Calculated properties

Na2Pd2In (space group C2/c) was studied in DFT-r2SCAN, where its enthalpy of formation equals -0.3 eV per atom.
Within r2SCAN+U, Mo7O(P2O7)6 (space group Pm) is found to have a ρ of 3.35 g/cm3 and a ΔE vs. competing phases of 36 meV atom⁻¹.
Sc2Se2S (space group Pmmm) was studied in DFT-HSE06, where its calculated direct gap Eg^dir equals 1.72 eV, its ρ equals 3.93 g/cm3 and its ΔE vs. competing phases equals 36 meV atom⁻¹.
Within DFT-HSE06, Cs2Pt3S4 (space group P63/mmc) is found to have a calculated direct gap Eg^dir of 2.82 eV.
Within DFT-r2SCAN, Hf2CuAuIn2 (space group P-4m2) is found to have a ρ of 11.23 g/cm3, a ΔE vs. competing phases of 28 meV atom⁻¹, a cohesive energy of 4.50 eV per atom and an electronic DOS g(EF) of 0.064 per eV per atom.
Within DFT-r2SCAN, VCrRh6 (space group Fm-3m) is found to have a calculated electronic band gap of 0.0 eV.
Within HSEsol, Rb2AgPdBr6 (space group I4/mmm) is found to have a calculated electronic band gap of 0.0 eV.
Within DFT-PBE, Tm2Zr3Pd10Sn5 (space group R-3m) is found to have a ρ of 10.10 g/cm3, a ΔE vs. competing phases of 14 meV atom⁻¹ and an electronic DOS g(EF) of 0.46 per eV per atom.
Within r2SCAN+U+rVV10, Rb2NaCrCl6 (space group Fm-3m) is found to have a max. atomic moment of 2.73 μB, a Js of 0.00 T and an energy of the lowest non-ferromagnetic order relative to the ferromagnetic state of -1 meV per magnetic atom.
Within DFT-r2SCAN, CaAu2GaAl (space group P4/nmm) is found to have a total magnetic moment per atom of 0.0 μ_B/atom.
Rb2SeO3 (space group P-3m1) was studied in r2SCAN+rVV10, where its ρ equals 3.92 g/cm3, its ΔE vs. competing phases equals -69 meV atom⁻¹ and its cohesive energy equals 3.78 eV per atom.
Within DFT-r2SCAN, Ir5Cu3 (space group P-6m2) is found to have an enthalpy of formation of 0.1 eV per atom.
Within DFT-r2SCAN, Li4MgAs2 (space group R3m) is found to have a ρ of 2.90 g/cm3, a ΔE vs. competing phases of 18 meV atom⁻¹ and a cohesive energy of 2.80 eV per atom.
Within r2SCAN+rVV10, Rb2LiCoBr6 (space group P-3m1) is found to have a V/N of 28 A^3/atom.
Within DFT-HSE06, RbKHgS2 (space group P4/nmm) is found to have a calculated direct gap Eg^dir of 3.04 eV.
Within DFT-r2SCAN, SrZnO2 (strontium zincate) (space group Pnma) is found to have a G-modulus of 55 GPa and a Young's modulus E of 139 GPa.
LiAlTiO4 (space group Imma) was studied in DD-r2SCANH, where its DD-r2SCANH minimum direct gap minus fundamental gap equals 0.00 eV.
W2I3Cl3 (space group P-62m) was studied in r2SCAN+U+rVV10, where its ρ equals 5.25 g/cm3 and its ΔE vs. competing phases equals 55 meV atom⁻¹.
CsFeZnP2 (space group I-4m2) was studied in DFT-r2SCAN, where its ρ equals 4.49 g/cm3, its ΔE vs. competing phases equals 23 meV atom⁻¹ and its cohesive energy equals 3.20 eV per atom.
Rb3Bi2Br9 (space group R3) was studied in r2SCAN+rVV10, where its ρ equals 4.21 g/cm3, its ΔE vs. competing phases equals 54 meV atom⁻¹ and its cohesive energy equals 2.81 eV per atom. Experimentally, Rb3Bi2Br9 (phase not stated) has a density of 4.51 g/cm³ (single crystal).
Within DFT-PBE, TlBSe3 (space group Cc) is found to have a total magnetic moment per atom of 0.0 μ_B/atom.
NiMo2O7 (space group C2) was studied in r2SCAN+U, where its calculated electronic band gap equals 3.5 eV.
Within DFT-r2SCAN, RbBiS2 (space group R-3m) is found to have a total magnetic moment per atom of 0.0 μ_B/atom.
MoB3P5 (space group P6_3mc) (non-spin-polarized) was studied in DFT-r2SCAN, where its ρ equals 3.97 g/cm3 and its cohesive energy equals 5.04 eV per atom.